Calculated properties

crystal & symmetry & system & functional & remark & result \\
\hline
4H-carborundum & - & Ga_Si-Mg_Si pair, 4H polytype, charge 0, spin 3/2, on the hexagonal site of Si and the quasi-cubic site of Si, about Cs symmetry, nucleus: C with 2 Si at 1.82 Å, 1 Ga at 1.99 Å and 1 Mg at 2.08 Å, with the most spin & PBEsol on HSE06 geometries & - & isotropic HFCC for ¹³C 9.95 MHz; dipolar ¹³C hyperfine coupling constant T (A∥ = a_iso + 2T) 12.1 MHz; site spin magnetisation (Voronoi-cell integration) 0.458 electrons \\
cubic diamond (carbon) & - & B_C-Mg_C pair, charge 0, spin 1/2, about Cs symmetry, nucleus: C with 4 C at 1.53 to 1.55 Å, 2.34 Å from the atom with the most spin, mean of 2 alike & DD-PBE0 on HSE06 geometries & - & isotropic HFCC for ¹³C 26.4 MHz; dipolar ¹³C hyperfine coupling constant T (A∥ = a_iso + 2T) 5.12 MHz; site spin magnetisation (Voronoi-cell integration) 0.037 electrons \\
α-aluminum(III) oxide & - & C_Al-Mg_Al pair, charge +3, spin 3/2, about C1 symmetry, nucleus: C with 3 O at 1.28 to 1.31 Å, part of the defect, 2.8 Å from the atom with the most spin & DD-PBE0 on HSE06 geometries & the ground state is unsure & isotropic HFCC for ¹³C -0.13 MHz; dipolar ¹³C hyperfine coupling constant T (A∥ = a_iso + 2T) 0.53 MHz; site spin magnetisation (Voronoi-cell integration) 0.004 electrons \\
monoclinic hafnium(IV) oxide & P2_1/c & C_O-Li_i pair, charge 0, spin 1/2, on the O site with 4 Hf at a mean 2.20 Å, about C1 symmetry, nucleus: C with 1 Li at 2.09 Å and 4 Hf at 2.17 to 2.31 Å, part of the defect and with the most spin & r²SCAN on HSE06 geometries & in a test radical the isotropic part was over 25% off the all-electron value & isotropic HFCC for ¹³C 81.3 MHz; dipolar ¹³C hyperfine coupling constant T (A∥ = a_iso + 2T) 59.6 MHz \\
hafnium zirconate & Pc & C_O-Y_Hf pair, polar orthorhombic phase, Hf and Zr in alternate (001) planes, charge 0, spin 1/2, on the O site with 2 Hf and 2 Zr at a mean 2.19 Å, about C1 symmetry, nucleus: C with 1 O at 1.43 Å, 2 Zr at 2.22 to 2.25 Å, 1 Hf at 2.41 Å and 1 Y at 2.61 Å, part of the defect and with the most spin & r²SCAN on HSE06 geometries & this charge is never the stable one; in a test radical the isotropic part was over 25% off the all-electron value & isotropic HFCC for ¹³C 121 MHz; dipolar ¹³C hyperfine coupling constant T (A∥ = a_iso + 2T) 65.9 MHz \\